First-principles data

formula  space group  method  remark  heat of formation [eV per atom]
La2Rh4FeBi3  P-4m2, no. 115  GGA-PBEsol  not the ground state  -0.4
LuSc3O6  R-3, no. 148  r²SCAN  -  -3.8
PtCo3Al4  P4/mmm  optB88-vdW  -  -0.7
Ti5Ir  P4/mmm, no. 123  GGA-PBEsol  -  -0.3
Re3HfS4Te4  R3m, no. 160  GGA-PBEsol  -  -0.6
AuAgNi2In  R3m, no. 160  MACE-MPA-0 (machine-learned potential)  -  0.2
SnZn4Se4Te  R3m, no. 160  r²SCAN+rVV10  -  -0.4
Be2Zn3SSe4  R3m, no. 160  r²SCAN+D3(BJ)  doubtful: it includes the strain energy of another functional's geometry  -0.9